DFT results

Ta2Sr2O7 [Cmcm, no. 63], hydrogen atom occupying an oxygen lattice site (H_{O}) (site 4 of 5), 1 in 28 | MACE-MPA-0 (machine-learned potential) | substitution energy E_sub 4.65 eV
ZrTaC2 [P3m1], Pb substituting for Ta (site 2 of 3), 1 in 9 | BLYP (remark: doubtful: it includes the strain energy of another functional's geometry) | substitution energy E_sub 7.90 eV
Ti3S5Te [P3m1, no. 156], phosphorus atom occupying a tellurium lattice site (P_{Te}), 1 in 4 | DFT (r2SCAN) (remark: doubtful: it includes the strain energy of another functional's geometry) | substitution energy E_sub 0.67 eV
Al5PtMg [P4/mmm, no. 123], zinc atom occupying an aluminum lattice site (Zn_{Al}) (11-fold site), 1 in 20 | PET-OMat-S (machine-learned potential) | substitution energy E_sub 0.16 eV
Ag3AsS4 [Pmn21], Se substituting for Ag (site 2 of 2), 1 in 12 | hybrid DFT (HSE06) | substitution energy E_sub 1.71 eV
Ir5Ta3 [Cmmm, no. 65], nickel atom occupying an iridium lattice site (Ni_{Ir}) (site 1 of 3), 1 in 20 | hybrid DFT (HSE06) | substitution energy E_sub 0.85 eV
InMg2SbN4 [Pmn21, no. 31], bismuth atom occupying an antimony lattice site (Bi_{Sb}), 1 in 4 | DFT (LDA) (remark: doubtful: it includes the strain energy of another functional's geometry) | substitution energy E_sub 1.87 eV
PdTi2ZrO [I4/mcm, no. 140], nitrogen atom occupying an oxygen lattice site (N_{O}), 1 in 6 | DFT-PBEsol | substitution energy E_sub 1.36 eV
BeSrF4 [P21/c, no. 14], lithium atom occupying a beryllium lattice site (Li_{Be}), 1 in 8 | DFT-PBEsol | substitution energy E_sub 5.15 eV
Pt2Cu [P3m1], Au substituting for Cu (next to 3 Cu and 9 Pt), 1 in 12 | SevenNet-0 (machine-learned potential) | substitution energy E_sub 0.39 eV
SnSi4C5 [Cm, no. 8], germanium atom occupying a silicon lattice site (Ge_{Si}) (site 1 of 4), 1 in 12 | DFT (r2SCAN) | substitution energy E_sub 1.34 eV
Cs4Cu2SbBi [Amm2], Mg substituting for Cu, 1 in 8 | PET-OMat-S (machine-learned potential) | substitution energy E_sub -0.05 eV
PdTa2S6 [C2/m, no. 12], indium atom occupying a palladium lattice site (In_{Pd}), 1 in 5 | BEEF-vdW (remark: doubtful: it includes the strain energy of another functional's geometry) | substitution energy E_sub 0.64 eV
RuTi3 [P4/mmm, no. 123], hafnium atom occupying a titanium lattice site (Hf_{Ti}) (14-fold site), 1 in 24 | r2SCAN+SOC | substitution energy E_sub 0.14 eV
RhSbSe4, As substituting for Se (next to 1 Rh and 2 Sb) in a sheet, 1 in 24 | hybrid DFT (HSE06) (remark: doubtful: it includes the strain energy of another functional's geometry) | substitution energy E_sub 1.55 eV
Sc2C [P-3m1, no. 164], nitrogen atom occupying a carbon lattice site (N_{C}), 1 in 9 | hybrid DFT (HSE06) | substitution energy E_sub -2.34 eV